gas-phase reaction Se(OiPr)2 + H2O → Se(OH)(OiPr) + iPrOH / transition-state theory on PBE0-D3(BJ) (remark: not checked against measurements; the barrier from the reactants' complex may be much higher) / log10(k′/s⁻¹), with k′ the pseudo-first-order rate constant at 100 Pa co-reactant and 200 °C -10.3 / log10(k′/s⁻¹), with k′ the pseudo-first-order rate constant at 100 Pa co-reactant and 300 °C -8.1 / log10(k′/s⁻¹), with k′ the pseudo-first-order rate constant at 100 Pa co-reactant and 400 °C -6.6
reduced-density amorphous InGaZnO4 (ρ = 4.75 g cm⁻³), O atom (bonded to 1 Ga and 3 Zn; 2.85 Å from the defect) at interstitial H (charge -1; as H on metal; nearest metals Zn at 1.6 Å, In at 2.5 Å, Zn at 2.7 Å, Zn at 3.0 Å and In at 3.1 Å) / HSE06 on r2SCAN geometries (remark: such values missed their lab check; a learned potential made the glass; usually not the lowest form at this charge; includes a lasting rearrangement of the glass) / ¹⁷O C_Q -1.31 MHz
gaseous BH2(SiMe3), name: (trimethylsilyl)borane / B2GP-PLYP-D3(BJ)//ωB97X-D3(BJ) (remark: not checked against measurements) / ionisation energy (vertical) 9.65 eV / adiabatic IE with rearrangement upon ionization 8.29 eV / vertical electron affinity (VEA) 0.31 eV / adiabatic electron affinity (EA_a) 0.58 eV / anion vertical detachment energy 0.73 eV
gas-phase dissociative ionization e⁻ + Hf(NMe2)3(OEt) → Hf(NMe2)3 + OEt⁺ (rearranged) + 2 e⁻ / ωB97M-V//ωB97X-D3(BJ) (remark: not checked against measurements) / thermochemical onset at 0 K 11.57 eV
AlN in the flat-layer P6_3/mmc-type hexagonal structure (planarity imposed), cation sites 12.5% occupied by Si and 4.17% vacant for charge neutrality, zero pressure, one Al40Si6N48 SQS / HSE06 on r2SCAN+rVV10 geometries (remark: not checked against measurements) / VBM relative to wurtzite, aligned at the anions -0.13 eV / CBM offset from the wurtzite phase with alignment at the anions 0.20 eV
aluminum substituting for zinc near the interface of amorphous HfO2 on amorphous InGaZn4O7, 2.3 Å into the a-InGaZn4O7 from interface 1 / HSE06 (remark: one site in one model; shallow levels aren't counted) / lowest-formation-energy charge state across the whole amorphous InGaZn4O7 band gap 1 e
an isolated pair of neutral Mn and Pt atoms, lowest electronic state found, head-on collision, by centre-of-mass energy / scalar-relativistic PBE0 (remark: not checked against measurements; lacks spin-orbit coupling, which matters here) / apsis of the collision at 1 eV 1.760 Å / apsis of the collision at 3 eV 1.684 Å / apsis of the collision at 10 eV 1.529 Å / apsis of the collision at 30 eV 1.322 Å / apsis of the collision at 100 eV 1.076 Å
tetragonal (P42/nmc) Hf0.5Zr0.5O2 doped with 6.25 at.% Ce (cation basis), Hf15Zr15Ce2O64 SQS supercell, one configuration, matched to the polar phase's (001) plane at -3% biaxial strain, own lowest-energy orientation / HSE06 on r2SCAN+rVV10 geometries (remark: the same calculation in r2SCAN+rVV10 missed its lab check) / ΔE vs. polar Pca21 film 2.0 meV per formula unit